| Compound | Space group | Case | Theory | Remark | Binding energy of interstitial Ar to the vacancy (positive if they attract, without zero-point energy) [eV] | Binding energy of interstitial Ar to the vacancy (positive if they attract, with zero-point energy from r2SCAN) [eV] |
|---|---|---|---|---|---|---|
| tantalum monocarbide | Fm-3m, cubic | Ar trapped at a vacancy of Ta, Ar coordinated by 6 C and 12 Ta | RPBE on rescaled r²SCAN geometries | not checked against measurements; the small cell strains the interstitial, raising its energy | 6.05 | 6.04 |